Simulation summary

| crystal | space group | system | functional | remark | result | observed |
|---|---|---|---|---|---|---|
| CaMg5Sn6 (010) surface | C2/m | 7.2-Å-thick slab | rev-vdW-DF2 | doubtful: it includes the strain energy of another functional's geometry | γ_surf 0.55 J/m2 | - |
| SrPd2ZnGa | I-4m2 | neutral palladium-site vacancy, 25-atom simulation cell | HSE06 | - | near-Fermi-level density of states (DOS, window half-width ≈ 0.4 eV) 0.367 states/eV per atom | - |
| AlSCl | P3m1 | nanosheet, 2-layer-thick film | vdW-DF-C09 | doubtful | VBM depth below vacuum 7.50 eV | - |
| InGaAl2N4 | Pm | neutral Al vacancy (site 3 of 4), 32-atom cell | EV93 | doubtful: the cell, or its vacuum, may be too small for this result | net spin magnetisation per cell 0.998 Bohr magnetons; highest spin moment of any atom 0.441 Bohr magnetons | - |
| CdZn3Te4 (11-20) surface | R3m | 4.4-Å-thick slab | HSE06 | - | calculated bandgap 3.07 eV | - |
| Pd2NiAu | R-3m | (11-20) surface, 8.3 Å film | GGA-PBEsol | - | magnetic moment 0.34 Bohr magnetons per atom | - |
| TaAu2Cu | P4mm | (110) surface, 6.1 Å film | HSE06 | doubtful: it includes the strain energy of another functional's geometry | γ_surf 1.61 J/m2 | - |
| Ta2WMoC4 | P3m1 | - | HSE06 | - | near-Fermi-level density of states (DOS, window half-width ≈ 0.4 eV) 0.363 states/eV per atom | - |
| FeCo3Ni3 (11-20) surface | R3m | 4.9-Å-thick slab | r²SCAN | - | near-Fermi-level density of states (DOS, window half-width ≈ 0.2 eV) 0.854 states/eV per atom; spin polarization ratio near the Fermi energy -62.52 %; highest spin moment of any atom 3.264 Bohr magnetons | - |
| Au6Ag2Zn3 | C2/m | Pt substituting for Ag, 1 in 6 | r²SCAN | - | mean distance between the dopant and its 12 nearest neighbours 2.824 angstrom; volumetric strain based on volume per atom -0.170 % | - |
| Tl2Cu2GeTe4 (110) surface | Fmm2 | 4.1-Å-thick slab | HSE06 | - | calculated direct band gap 1.257 eV | - |
| MgCdSeTe | I212121 | - | GGA-PBEsol | - | heat of formation -0.73 eV per atom | - |
| MgY4Te5 (100) surface | I4/m | 9.6-Å-thick slab | HSE06 | - | near-Fermi-level density of states (DOS, window half-width ≈ 0.2 eV) 0.408 states/eV per atom | - |
| HfZr2Ga2 (100) surface | P4/mbm | 10.8-Å-thick slab | optB88-vdW | doubtful: it includes the strain energy of another functional's geometry | γ_surf 2.16 J/m2 | - |
| CuIn2S2Se2 | C2 | substitutional bromine on the selenium site, 1-in-10 replacement | GGA-PBEsol | - | substitution energy -0.93 eV | - |
| YNbNi2Sn2 | R3m | neutral tin interstitial, 24-atom simulation cell | r²SCAN | - | calculated energy separation between the highest filled and lowest empty states 0.000 eV | - |
| Ca3PtNi8 | R-3m | substitutional barium on the calcium site (20-fold site), 1-in-9 replacement | r²SCAN | - | substitution energy 1.33 eV | - |
| SrAu2SiSe4 (010) surface | I222 | 11.6-Å-thick slab | HISS | - | calculated bandgap 2.50 eV | - |
| Sc3Zr2N4 | R-3m | - | HSE06 | doubtful: it includes the strain energy of another functional's geometry | heat of formation -1.79 eV per atom | - |
| Cu3Al | P63/mmc | - | optB86b-vdW | doubtful: it includes the strain energy of another functional's geometry | heat of formation -0.18 eV per atom | Cu3Al (phase not stated): formation enthalpy = -16.8 kcal/mol (298 K) |
| MgLaRhSi2 | I-4m2 | - | vdW-DF-cx | doubtful: it includes the strain energy of another functional's geometry | heat of formation -0.74 eV per atom | - |
| Ba2UMnO6 | Fm-3m | - | SOGGA | - | highest spin moment of any atom 4.122 Bohr magnetons | - |
| BaPd5Ga2 (010) surface | Immm | 10.6-Å-thick slab | GGA-PBEsol | - | γ_surf 1.34 J/m2 | - |
| NiAl2O4 | I41/amd | substitutional phosphorus on the aluminum site, 1-in-8 replacement | GGA-PBEsol | - | near-Fermi-level density of states (DOS, window half-width ≈ 0.4 eV) 0.395 states/eV per atom; spin polarization ratio near the Fermi energy -99.60 %; net spin magnetisation per cell 6 Bohr magnetons; highest spin moment of any atom 1.327 Bohr magnetons | - |
| Hf2RuPdBi2 | I-42d | - | PET-OMat-S (machine-learned potential) | - | mean atomic volume 22.4 Å³ per atom | - |
| SnSi7Ge8 | Amm2 | neutral germanium-site vacancy (site 3 of 4), 32-atom simulation cell | r²SCAN | - | calculated energy separation between the highest filled and lowest empty states 0.000 eV | - |
| Sr2CaMg3 | P4/mmm | - | HSE06 | - | near-Fermi-level density of states (DOS, window half-width ≈ 0.2 eV) 0.754 states/eV per atom | - |
| Tl2HgGeTe4 | I-42m | - | r²SCAN | - | heat of formation -0.25 eV per atom | - |
| Cu4ZnHgGe2S2Se6 | Cm | - | PET-OMAD-S (machine-learned potential) | - | aggregate shear-wave velocity VS 2.013 km/s; Debye temperature derived from elastic moduli 243.2 K | - |
| VAu3 (101) surface | P4/nmm | 9.1-Å-thick slab | LDA | - | near-Fermi-level density of states (DOS, window half-width ≈ 0.2 eV) 0.648 states/eV per atom | - |
| PdZrAs2 | P4/nmm | - | rVV10 | - | near-Fermi-level density of states (DOS, window half-width ≈ 0.2 eV) 0.587 states/eV per atom | - |
| NiBiTe (11-20) surface | P3m1 | 8.0-Å-thick slab | r2SCAN+rVV10 | doubtful: it includes the strain energy of another functional's geometry | γ_surf 0.82 J/m2 | - |